compound, space group, method, result
Zn2(AsO4)(OH), P-1, r2SCAN, Vzz at the H nucleus 3.83 ×10²¹ V/m²; EFG asymmetry parameter η at the H site 0.03; absolute value of eQV_zz/h at the hydrogen nucleus 0.265 MHz; highest zero-field quadrupole resonance frequency of the H nuclei 0.200 MHz; Vzz at the As nucleus -2.61 ×10²¹ V/m²; EFG asymmetry parameter η at the As site 0.63
AmFeO6Sr2, Fm-3m, r2SCAN+U, Vzz at the Sr nucleus 0.00 ×10²¹ V/m²; Vzz at the Fe nucleus 0.00 ×10²¹ V/m²; Vzz at the Am nucleus 0.00 ×10²¹ V/m²; Vzz at the O nucleus 5.39 ×10²¹ V/m²; EFG asymmetry parameter η at the O site 0.00; absolute value of eQV_zz/h at the oxygen nucleus 3.34 MHz
Al6Au2Ga, Immm, r2SCAN, Vzz at the Ga nucleus 2.08 ×10²¹ V/m²; EFG asymmetry parameter η at the Ga site 0.00; absolute value of eQV_zz/h at the gallium nucleus 8.61 MHz; highest zero-field quadrupole resonance frequency of the Ga nuclei 4.31 MHz
Ac2Ga2S, R-3m, r2SCAN+rVV10, Vzz at the S nucleus -1.00 ×10²¹ V/m²; EFG asymmetry parameter η at the S site 0.00; absolute value of eQV_zz/h at the sulfur nucleus 1.68 MHz; highest zero-field quadrupole resonance frequency of the S nuclei 0.841 MHz